Computed values

The (110) surface of BaWN3 in C2/m (14.9 Å film) was studied in HSE, where its calculated band gap equals 2.05 eV.

Within GGA-PBEsol, the (110) face of CdZnTe2 in Pmc21, #26 (7.7-Å-thick slab) is found to have an electron affinity of 3.72 eV.

Within r²SCAN, calcium at the lanthanum position (17-fold site) in La3Ru2Zn9 in C2/m, #12 (1 of 6 replaced) is found to have a substitution energy of 0.56 eV.

The (100) face of Sr2Pd2Bi3 in C2/m, #12 (10.6-Å-thick slab) was studied in r²SCAN, where its mean distance to the nearest neighbour equals 2.850 Å, its distance between the film's outermost nuclei equals 8.709 Å and its shortest distance between two atoms equals 2.755 Å.

ZrTi3Co2Ge2 in Pm was studied in r²SCAN, where its density of states within about 0.4 eV of the Fermi level equals 0.738 states/eV per atom.

Within r2SCAN+rVV10, arsenic at the cobalt position in VCo3 in Pm-3m, #221 (1 of 24 replaced) is found to have a substitution energy of -0.45 eV.

Within LDA, Mg substituting for Ag (4-fold site) in Ag6GeSO8 in I41/amd (1 in 12) is found to have a calculated widest gap near the Fermi level of 0.274 eV and a calculated gap between filled and empty levels of 0.000 eV.

Within r²SCAN, a neutral tellurium vacancy in Ca2TeO5 in C2/c, #15 (32-atom host supercell) is found to have a mean outward shift of the defect site's first shell of neighbours of -0.170 Å and a largest shift of a host atom of 1.264 Å.

The (001) surface of BaNiGe in Cmce (15.4 Å film) was studied in optPBE-vdW, where its density of states within about 0.2 eV of the Fermi level equals 0.894 states/eV per atom.

The (001) face of Pd2In in Pnma, #62 (8.2-Å-thick slab) was studied in HSE12s (remark: doubtful: it includes the strain energy of another functional's geometry), where its surface energy equals 1.27 J/m2.

Pd5AuSb in P4/mmm, #123 was studied in rMS-RPBEl, where its density of states within about 0.4 eV of the Fermi level equals 0.569 states/eV per atom.

Ag2PdSn in P-6m2, #187 was studied in GGA-PBEsol, where its elastic constant C13 equals 78.59 GPa, its elastic constant C33 equals 140.4 GPa, its elastic constant C44 equals 2.79 GPa and its Poisson's ratio (Hill average) equals 0.452.

Within HSE, a (110) film of MgZrAg (about 12 Å thick (on the ordered crystal's own axes)) is found to have a density of states within about 0.2 eV of the Fermi level of 0.580 states/eV per atom.

Within HSE, gallium at the copper position in CaCu2O3 in Pmmn, #59 (1 of 16 replaced) (remark: doubtful: it includes the strain energy of another functional's geometry) is found to have a substitution energy of -3.01 eV.

P substituting for O (site 2 of 2) in Pb3O4 in P42/mbc (1 in 16) was studied in HSE (remark: doubtful: it includes the strain energy of another functional's geometry), where its substitution energy equals 4.14 eV.

Mo2C in Pbcn was studied in LDA, where its density of states within about 0.4 eV of the Fermi level equals 0.584 states/eV per atom.